crystal, space group, functional, remark, energy of mixing from SiC and GeC in the P63mc structure [meV/atom]
SiGeC2, No. 8, GFN1-xTB (tight binding), doubtful: it includes the strain energy of another functional's geometry, -87.57